Calculated properties

Calculations on EtCpH adsorbed on Al/Ir-terminated IrAl(110) (EtCpH: 1-ethylcyclopentadiene) with r2SCAN+rVV10//rev-vdW-DF2 (remark: the same calculation in rev-vdW-DF2 missed its lab check on binding energies) yield a ΔG of adsorption at 200 °C and a pressure of 10 Pa, harmonic adsorbate model of -0.96 eV, a ΔG of adsorption at 300 °C and a pressure of 10 Pa, harmonic adsorbate model of -0.66 eV and a ΔG of adsorption at 400 °C and a pressure of 10 Pa, harmonic adsorbate model of -0.36 eV.
Calculations on the reaction Ru(cymene)(chd) → Ru(cymene)* + chd* (Ru(cymene)(chd) = (1,3-cyclohexadiene)(p-cymene)ruthenium) at a full inhibitor layer of acetic acid (bound by AcOH → C2H3O2* + ½ H2; 7.6 per nm²) on bare Ru(0001) (1.57 nm² cell, gas at 10 Pa) with transition-state theory on optB88-vdW//r2SCAN+rVV10 (remark: not checked against measurements; a surface atom is drawn up, over an unknown barrier; from a constrained structure, not a true saddle; the inhibitors move aside, over an unknown barrier; with estimated vibrations) yield a log10 of the surface reaction rate constant relative to the adsorbed state, k in s⁻¹, T = 250 °C of -50.9.
With ωB97M-V//ωB97X-D3(BJ), we obtain for gaseous AcOH (name: acetic acid) an O 2p character of the orbital vacated on vertical ionization of 86 %, a C 2p character of the orbital vacated on vertical ionization of 9 % and a root-mean-square (RMS) radius of the orbital from which the electron is removed in vertical ionization of 1.3 Å.
With optB88-vdW//rev-vdW-DF2, we obtain for Ti(CH3NCH2)(N(CH3)2)Cl2 adsorbed on Si-terminated C54-TiSi2(111) (remark: the same calculation in rev-vdW-DF2 missed its lab check) a formation energy w.r.t. Ti(s) + CH$_{4}$(g) + NH$_{3}$(g) + HCl(g) + H$_{2}$(g) of -1.25 eV.
Calculations on a Sc atom occupying a Zn lattice site (Sc$_{Zn}$) in wurtzite zinc oxide in P6$_{3}$mc (charge +1, atom: Zn with 4 O at 1.95 to 2.02 Å, 3.2 Å from the defect) with r²SCAN yield a ground-state Bader charge of Zn of 1.27 e and a Δq$_{Bader}$(Zn) relative to the pristine bulk of 0.00 e.
With detailed balance with unit sticking on RPBE//rev-vdW-DF2, we obtain for WO$_{2}$Cl$_{2}$ on the (110) surface of tungsten (remark: the same calculation in rev-vdW-DF2 missed its lab check on binding energies; a pose with a barely broken bond is lower; some starts fell apart, so it may be short-lived) a log₁₀ of the desorption rate coefficient in s⁻¹ at 200 °C of -5.9, a log₁₀ of the desorption rate coefficient in s⁻¹ at 300 °C of -1.8 and a log₁₀ of the desorption rate coefficient in s⁻¹ at 400 °C of 1.1.
Calculations on acid hydrolysis of the Sn–N bond by aqueous H$_{3}$O⁺ in the Sn(OH)$_{3}$-NHSn(OH)$_{3}$ cluster model of an oxidized tin nitride surface (3 further explicit waters, etchant at 1 mol/L, hydrolysis) with B3LYP-D4/C-PCM (remark: this method missed its lab check; rough, as its top isn't a saddle; the metal has fewer neighbors than in many solids, so may react far more easily than its film; the metal may hold too few waters; ωB97M-V's barriers on metals are below measured ones; forms with a further bridge, which can be much lower, were left out) yield a free energy rise between the two structures that determine the ωB97M-V barrier (25 °C) of 54.8 kJ mol⁻¹.
Calculations on an O atom (neighbours In at 2.07 Å (which has 4 O), Ga at 2.07 Å (5 O), Zn at 2.09 Å (4 O), Zn at 2.13 Å (3 O); 2.93 Å from the defect) at an O vacancy (charge +1; the missing O was bonded to 1 In and 2 Zn; nearest metals Zn at 1.7 Å, In at 2.2 Å, Zn at 2.3 Å, Zn at 3.7 Å and In at 4.0 Å) in low-density non-crystalline InGaZnO$_{4}$ (mass density 5.24 g/cm³) with r²SCAN (remark: not checked against measurements; a learned potential made the glass; this form is never the stable one in HSE06) yield a Fermi contact coupling A$_{iso}$ of ¹⁷O of -29.0 MHz, a ¹⁷O hyperfine principal value (smallest in magnitude) of -20.7 MHz, a ¹⁷O HFC tensor principal value of intermediate magnitude of -20.9 MHz and a principal ¹⁷O HFCC (largest in magnitude) of -45.3 MHz.
With r²SCAN, we obtain for MgCd in Pmma (r2SCAN structure, axes b < a < c) an a-axis ρ₀λ figure of merit in the constant-mean-free-path approximation of 13.0 ×10⁻¹⁶ Ω m², a resistivity–mean free path product for transport along b, constant-λ approximation of 11.1 ×10⁻¹⁶ Ω m², a resistivity–mean free path product for transport along c, constant-λ approximation of 15.2 ×10⁻¹⁶ Ω m² and a resistivity-mean free path product ρλ in the constant-λ approximation (from the orientationally averaged conductivity) of 12.9 ×10⁻¹⁶ Ω m².
With rev-vdW-DF2, we obtain for substitutional Sc at a site 4.4 Å below the Mo(110) surface a height h of Sc above the top atoms of the bare surface of -4.36 Å, an off-site displacement of Sc of 0.01 Å, a distance from the scandium atom to its nearest molybdenum neighbor of 2.77 Å, a Bader charge of the scandium atom of 1.20 e and a Δr$_{max}$ (host atoms) of 0.05 Å.
With optB88-vdW//r2SCAN+rVV10, we obtain for Co(CO)3(NO) adsorbed on methylated amorphous SiO2 (a model of SiOCH), with 2.8 Si-CH3 and 1.4 OH per nm² (1.45 nm² cell) (remark: not checked against measurements; one patch of a glass that a learned potential made; the slab may have a lower form) a molecular adsorption energy (negative if bound) of -0.63 eV.
Calculations on the removal of one surface atom as Ag(g) on Ag(111) + 20.8 Cl/nm² (adsorbed on the bare surface) (0.86 nm² cell) with rev-vdW-DF2//r2SCAN+rVV10 (remark: not checked against measurements; a rebuilt layer, which a real surface needn't reach; an upper bound) yield a removal energy of the most easily removed site found, with surface species providing any ligands of 3.06 eV.
With GGA-PBEsol, we obtain for vacancy-assisted diffusion of substitutional Mn on Nb sites in body-centered cubic niobium (path: the lowest for long-range travel) (remark: this method makes the host too soft in shear; an unconfirmed saddle; this method missed its lab check) a biaxial strain sensitivity of the activation energy for migration, (110) plane, tension positive, signed minimum over orientations of -76 meV/%, a strain derivative of the migration barrier for biaxial strain in the (110) plane (tensile positive), maximum over orientations of 29 meV/% and a strain sensitivity of the diffusion (migration) barrier, ∂E$_{m}$/∂ε, uniaxial stress along [100], tension positive of -15 meV/%.
With RPBE//rev-vdW-DF2, we obtain for the reaction Ru(dmbd)(CO)* → Ru(dmbd)* + CO* on Al-terminated RuAl(100) (dmbd: 2,3-dimethylbutadiene) (remark: this method puts whole depositions too far uphill) a reaction energy at infinite separation of the adsorbed species of 1.46 eV.
With r2SCAN+rVV10, we obtain for (Be + Sb)-doped rutile TiO$_{2}$ (8-f.u. cell, Ti sites substituted with 1 Be and 2 Sb) (lowest arrangement found, stress-free, space group P1, the ideal rutile cell's axes a ≤ b) (remark: not checked against measurements; the rutile cell is partly reconstructed) a lattice parameter a of 4.596 Å, a lattice parameter b of 4.702 Å, a c-axis lattice constant of 2.959 Å, a cell volume divided by the number of formula units of 31.97 Å³ and a largest departure of a unit-cell angle from 90° of 0.5 deg.
Calculations on the aqueous-phase addition reaction [WOF$_{6}$]²⁻ + HF → [WF$_{7}$(OH)]²⁻ with ωB97M-V/SMD//B3LYP-D4 with no outer waters (remark: not checked against measurements, and ωB97M-V/SMD's mean absolute error on binding constants is 8.1 log units) yield a log K$_{eq}$ at 25 °C of -15.8 and a standard reaction Gibbs energy at 25 °C of 90.1 kJ mol⁻¹.
With B2GP-PLYP-D3(BJ)//ωB97X-D3(BJ), we obtain for gaseous Rh(C5Me5) (name: (pentamethylcyclopentadienyl)rhodium) (remark: not checked against measurements) an AIE of 5.42 eV, a vertical EA of 0.57 eV, an electron affinity (adiabatic) of 0.59 eV and an anion vertical detachment energy of 0.63 eV.
With rev-vdW-DF2, we obtain for the (111) facet of Al$_{3}$Sc, Al/Sc-terminated, with adsorbed AlCl (1.16 nm² cell) a φ (coverage 0.9 nm⁻²) of 4.93 eV, an average QTAIM (Bader) charge per adsorbate at 0.9 nm⁻² of -0.18 e, a φ (coverage 5.2 nm⁻²) of 4.99 eV, an average QTAIM (Bader) charge per adsorbate at 5.2 nm⁻² of -0.20 e, a φ (coverage 6.9 nm⁻²) of 4.79 eV and an average QTAIM (Bader) charge per adsorbate at 6.9 nm⁻² of -0.19 e.
With scalar-relativistic r2SCAN, we obtain for an isolated system of one neutral lithium atom and one neutral palladium atom (lowest electronic state found, spin-unrestricted) a net unpaired electron count at an internuclear distance of 0.35 Å of 1, a net unpaired electron count at an internuclear distance of 0.4 Å of 1, a net unpaired electron count at an internuclear distance of 0.45 Å of 1, a net unpaired electron count at an internuclear distance of 0.5 Å of 1, a net unpaired electron count at an internuclear distance of 0.6 Å of 1 and a net unpaired electron count at an internuclear distance of 0.7 Å of 1.
With r2SCAN+rVV10, we obtain for rock salt GaN with Zn on 25% of the cation sites and Si on 25% of the cation sites (stress-free, one quasi-random Ga24Zn12Si12N48 cell) an average volume per cation of 18.24 Å³.
Calculations on the etch step *ZrF5 + *O + HF(g) + HF(g) → *ZrF5-F + *O-H + HF(g) (HF splitting its H-F bond over ZrF5 and O, with a second HF as the proton's relay) on fluorinated monoclinic ZrO2(-111), with 18.0 F per nm² (1.33 nm² cell) with r2SCAN+rVV10 (remark: other bonds change too; the saddle covers only a later part of the step; the surface is metastable, as it has a lower form) yield a Zr-F distance at the transition state (a bond that the reaction forms) of 1.93 Å, a F-H distance at the transition state (a bond that the reaction forms) of 0.93 Å, a O-H distance at the transition state (a bond that the reaction forms) of 1.23 Å, a F-H distance at the transition state (a bond that the reaction breaks, shorter of two) of 1.68 Å, a F-H distance at the transition state (a bond that the reaction breaks, longer of two) of 2.32 Å and a transition-state imaginary frequency ν‡ (lower limit) of 970 cm^-1.
Calculations on gaseous GeO2 (name: germanium dioxide) with ωB97X-D3(BJ) yield a Hirshfeld charge q(Ge) of 0.77 e and a Hirshfeld atomic charge of each O of -0.39 e.
With r2SCAN ΔSCF on HSE06 geometries, we obtain for an O atom (bonded to 1 Si at 1.63 Å and 2 Hf at 2.20 to 2.26 Å; 2.9 Å from the defect's centre; 0.4 Å into the amorphous SiO2 from the SiO2/HfO2 interface nearest the channel's lower face) at interstitial O (charge -2; 0.8 Å into the amorphous HfO2 from the SiO2/HfO2 interface nearest the channel's lower face) in a stack of HfO$_{2}$-on-SiO$_{2}$ dielectric stack on the (110) surface of silicon (remark: atoms' shifts narrowly missed their lab check; one small model of the interface; includes a wider rearrangement of the stack) an O 1s binding energy shift with respect to the average peak position within the amorphous SiO$_{2}$ on top of the channel without the defect of -1.27 eV.
With LC-ωPBE-D3(BJ)/SMD//B3LYP-D4, we obtain for the solution-phase reaction S(O)$_{2}$(OH)(OOH) + SiH$_{2}$(GeH$_{3}$)$_{2}$ → H$_{2}$SO$_{4}$ + SiH$_{2}$(GeH$_{3}$)(OGeH$_{3}$) (solvent: water) (undissociated molecules at 1 mol/L in pure water, no explicit solvent) (remark: checked against only a few measurements) a Gibbs free energy change for the reaction at 25 °C of -437.5 kJ mol⁻¹.
Calculations on the gas-phase dissociative electron attachment e⁻ + HNEt2 → NHEt + C2H5⁻ (parent molecule: diethylamine) with ωB97M-V//ωB97X-D3(BJ) (remark: not checked against measurements) yield a 0 K thermochemical threshold energy of 3.68 eV.
With HSE, we obtain for an oxygen vacancy near the a-Al$_{2}$O$_{3}$/β-Ga$_{2}$O$_{3}$($\bar{2}$01) interface (6.0 Å into the β-Ga2O3 from interface 2, at a site bonded to 4 Ga, Fermi level at the VBM of β-Ga2O3, against O2 molecules) (remark: one site in one model; not checked against measurements) a defect formation energy in charge state +2 of -2.05 eV, a defect formation energy in charge state +1 of 2.02 eV and a defect formation energy in charge state 0 of 4.83 eV.
With PBE0-D3(BJ)//ωB97X-D3(BJ), we obtain for gaseous Pd(OH)2 (name: dihydroxopalladium) (remark: not checked against measurements) a vertical ionization potential of 9.86 eV, an AIE of 9.56 eV, a vertical EA of 2.11 eV, an electron affinity (adiabatic) of 2.29 eV and an anion vertical detachment energy of 2.44 eV.
Calculations on 5L-MoS$_{2}$ in the AbA/BaB/AcA/BaB/AbA stacking configuration (sites lettered from the bottom, anions in capitals) with DFT-LDA (remark: not checked against measurements) yield a van der Waals gap between the facing atomic planes of layers 1 and 2 from the bottom of 2.926 Å, a van der Waals gap between the facing atomic planes of layers 2 and 3 from the bottom of 2.897 Å, a van der Waals gap between the facing atomic planes of layers 3 and 4 from the bottom of 2.897 Å and a van der Waals gap between the facing atomic planes of layers 4 and 5 from the bottom of 2.926 Å.
Calculations on the gas-phase dissociative ionization e⁻ + GaMeBr2 → GaBr2 + CH3⁺ + 2 e⁻ with r2SCAN-D4//ωB97X-D3(BJ) (remark: not checked against measurements) yield a 0 K thermochemical threshold energy of 13.01 eV.
Calculations on gaseous MoH2F2⁺ (rearranged, cation of: difluorodihydridomolybdenum) with ωB97M-V//ωB97X-D3(BJ) yield a spin multiplicity of the ground state of 2.
Calculations on Ca-doped wurtzite AlN with 6.25% cation substitution and compensating N vacancies on 2.08% of N sites (stress-free, one quasi-random Al45Ca3N47 cell) with r2SCAN+rVV10 yield a mass per unit volume of 3.217 g/cm³, an effective polar phonon frequency perpendicular to c of 634 cm^-1 and an ω$_{eff}$,∥ of the polar phonons (∥ c) of 521 cm^-1.
With HSE06-D3(BJ)//r2SCAN+rVV10, we obtain for the reaction OH* + BuPO3H2 → O2P(OH)Bu* + H2O (BuPO3H2 = butylphosphonic acid) on model native oxide of Cu: Cu$_{2}$O(100), bridging OH coverage 5.6 per nm² (1.43 nm² cell) (remark: not checked against measurements) a ΔE, separated reactants → adsorbed products of -1.15 eV, a reaction energy from the separated reactants to the separated products of -1.16 eV, an E(separated products) − E(separated reactants), with the surface annealed of -1.34 eV and a desorption energy of the gaseous by-product of -0.01 eV.